Calculated properties

crystal & space group & case & theory & result \\
\hline
HfSiO4 & I41/amd & vacancy of Hf next to a vacancy of O, charge -3, spin 1/2, about Cs symmetry, nucleus: O with 1 Si at 1.60 Å and 1 Hf at 1.97 Å, 4.0 Å from the atom with the most spin & DD-PBE0 on HSE06 geometries & isotropic hyperfine interaction with the oxygen-17 nucleus -2.47 MHz; anisotropic part b of the ¹⁷O hyperfine interaction (A∥ = a$_{iso}$ + 2b) -1.42 MHz; eQV_zz/h at the ¹⁷O nucleus -3.66 MHz; net spin within the atom's Voronoi cell 0.017 electrons \\
the reaction Al(N(CH3)2)(Cp)* → Al(Cp)* + N(CH3)2* on Al/Co-terminated CoAl(110) & - & - & rev-vdW-DF2 & breaking Al-N bond distance at the TS 2.56 Å; magnitude of the TS imaginary frequency with the slab atoms held fixed 172 1/cm; q$_{ads}$(TS), net Bader charge 0.08 e; ZPE correction to the forward barrier 0.03 eV \\